Simulation summary

trigonal Ge2Ga2Te5 (space group P-3m1) by TM => density of states within about 0.2 eV of the Fermi energy 0.347 states/eV per atom
orthorhombic ordered Ta0.5Nb0.5Pd2 (space group Cmmm) by BEEF-vdW => density of states within about 0.2 eV of the Fermi energy 0.685 states/eV per atom
trigonal InGaWO6 (space group P-31c), -1.5% [0001] uniaxial strain, lateral dimensions fixed by PET-MAD-S 1.6 (machine-learned potential) => strain energy per atom 1.664 meV/atom, uniaxial stress (tension positive) -3.193 GPa
C11H24Cl6Tl2Te2 (space group P-1) by DD-RSH-CAM => computed energy band gap 5.00 eV
rhombohedral ordered SnS0.2Te0.8 (space group R-3m), +2% biaxial strain in (10-10), no Poisson relaxation by SevenNet-0 (machine-learned potential) => strain energy per atom 6.598 meV/atom, mean in-plane stress σ∥ (positive = tensile) 1.663 GPa
cubic helium (He) (space group Fm-3m) by DFT (r2SCAN) => me* 1.11 m0
orthorhombic manganese ditelluride (MnTe2) (space group Cmce), +1.6% biaxial strain in (001), no Poisson relaxation by hybrid DFT (HSE06) => highest spin moment of any atom 3.905 μB; vs experiment: unstrained MnTe2 (cubic, Pa-3): ordered moment = 5 μB (for Mn, 4.2 K)
cubic MgRhNiIn (space group F-43m) by hybrid DFT (HSE06) => ΔHf -0.51 eV atom⁻¹
tetragonal SnIn2Se2Te2 (space group I-4m2) by hybrid DFT (HSE06) => density of states within about 0.2 eV of the Fermi energy 0.230 states/eV per atom
monoclinic MnBPb (space group P21/m) by DFT (r2SCAN) => magnetic moment per atom 1.24 μB per atom
orthorhombic ordered Mg0.5Hg0.5Te (space group Pmn21), under uniaxial strain of -1.5% in the [010] direction by hybrid DFT (HSE06) => me* 0.11 m0
tetragonal Sn2SiPTe2 (space group P-4m2), fixed Ti2SiPTe2 cell by hybrid DFT (HSE06) => density of states within about 0.2 eV of the Fermi energy 0.383 states/eV per atom